Simulation summary

[r2SCAN+rVV10] Re/o-HfO2/Re stack in short circuit ((001)-oriented Pca2_1 film, (0001)-oriented metal), abrupt-interface single-domain slab with 8 cation planes, film lattice imposed in plane on hcp Re, zero of polarization at cubic fluorite (remark: not checked against measurements; the electrode is strained by up to 5.3%): polarisation perpendicular to the film for its central atomic structure at E = 0, relative to Fm-3m fluorite = 65.1 μC/cm2, electric displacement at the centre of the film = 67.8 μC/cm2, mid-film ε_⊥ (vs. bulk clamped to the film's in-plane lattice) = -0.5 %
[r2SCAN+rVV10] a shorted capacitor of wurtzite Al0.67Sc0.33N (0001) between N-ended TaN(111) electrodes, 8 cation planes thick, ordered alloy with zigzag chains of the rarer cation, rock-salt TaN strained to fit the film, abrupt single-domain model (remark: not checked against measurements; the electrode is strained by up to 5.4%; an electrode reconstructed): out-of-plane polarization P_z of the film's central structure, evaluated at zero field with the nonpolar layered hexagonal phase as the reference = 107.1 μC/cm2, electric displacement at the centre of the film = 106.9 μC/cm2, mid-film ε_⊥ (vs. bulk clamped to the film's in-plane lattice) = 0.1 %